Computed values

crystal	space group	case	functional	remark	result
ordered K₀.₅Rb₀.₅AgSe	No. 99	-	LDA	-	calculated bandgap energy 0.25 eV
TiSi₃C₄	No. 160	under 16 GPa	PBEsol	without LO-TO splitting	top zone-centre optical mode 925 cm⁻¹
W2Ti3C5	P-6m2	-	r2SCAN+rVV10	-	total magnetic moment per atom 0.07 Bohr magnetons per atom
Y₂IrGa₃	No. 8	-	HSE06	-	calculated bandgap energy 0.00 eV